Computed values

Within DFT-LDA, a thin (100)-oriented layer of AlGa2MgCa (≈11-Å-thick layer) is found to have a work function Φ of 4.01 eV.

The (100) surface of W7Mo5 in C2/m (6.7 Å film) was studied in DFT (PBEsol), where its work function Φ equals 4.82 eV.

A thin (0001)-oriented layer of Ni2Fe7 (thickness ≈ 7 Å, indexed as {111} in the underlying cubic cell) was studied in optPBE-vdW, where its work function Φ equals 4.22 eV.

the (11-20) CuPtBa2 surface in R3m (4.4 Å thick layer) was studied in HSE06 hybrid DFT, where its work function Φ equals 2.54 eV.

the (11-20) Cu5AgCo surface in R3m (3.9 Å thick layer) was studied in r2SCAN meta-GGA, where its work function Φ equals 4.38 eV.

Within r2SCAN meta-GGA, the (110) WNbTa4 surface in P4/mmm (6.9 Å thick layer) is found to have a work function Φ of 4.80 eV.

the (110) PdZrSc2 surface in P4/mmm (11.6 Å thick layer) was studied in r²SCAN+SOC, where its work function Φ equals 3.46 eV.

Within DFT (PBEsol), the (100) surface of URu2Si2 in I4/mmm (8.2 Å film) (remark: not the ground state) is found to have a work function Φ of 4.42 eV.

Within optB88-vdW, the (11-20) Pd2Te3 surface in R-3m (4.0 Å thick layer) is found to have a work function Φ of 5.01 eV.

the (110) CoFe4Zr5 surface in P4/mmm (8.9 Å thick layer) was studied in HSE06 hybrid DFT (remark: doubtful), where its work function Φ equals 4.07 eV.

Within r²SCAN+D3(BJ), the (010) V5TaC6 surface in C2/m (13.3 Å thick layer) is found to have a work function Φ of 4.34 eV.

Within HISS, the (100) Ag4Mg2Sr surface in I4/mmm (10.7 Å thick layer) is found to have a work function Φ of 3.80 eV.

A (001) film of TiGa2 (about 12 Å thick, with Ge for the outermost Ga) was studied in HSE06 hybrid DFT, where its work function Φ equals 3.89 eV.

Within AM05, the (100) Nb7Ti surface in I4/mmm (9.2 Å thick layer) is found to have a work function Φ of 4.11 eV.

Within SCAN+rVV10, a P-on-S substitution (site 1 of 3) in a sheet of Ga2In2S3Te3 (substituted fraction x = 1/6) (remark: doubtful) is found to have a work function Φ of 5.80 eV.

The (100) surface of SrRu2SiP in I4mm (6.2 Å film) was studied in HSEsol, where its work function Φ equals 3.93 eV.

the (101) In4AuRh surface in P4/mmm (14.8 Å thick layer) was studied in DFT (PBEsol), where its work function Φ equals 4.15 eV.

the (110) Cu5Mo surface in P4/mmm (9.0 Å thick layer) was studied in HSE06 hybrid DFT, where its work function Φ equals 4.19 eV.

the (10-10) Ga4NiRu2La surface in R-3m (6.0 Å thick layer) was studied in r2SCAN meta-GGA, where its work function Φ equals 3.91 eV.

The (10-10) surface of D019 WIr3 in P63/mmc (19.0 Å film) was studied in DFT-LDA, where its work function Φ equals 5.10 eV.

the (001) InAu3Sb2 surface in I4/mmm (8.6 Å thick layer) was studied in HSE06 hybrid DFT, where its work function Φ equals 4.59 eV.

the (100) Pd6Ca2Sb surface in C2/m (9.5 Å thick layer) was studied in HSE06 hybrid DFT, where its work function Φ equals 3.77 eV.

Within HSE06 hybrid DFT, the (010) Ru2WV3 surface in Cmmm (12.7 Å thick layer) is found to have a work function Φ of 4.91 eV.

the (11-20) BaSbAs surface in P3m1 (12.0 Å thick layer) was studied in MVS, where its work function Φ equals 3.21 eV.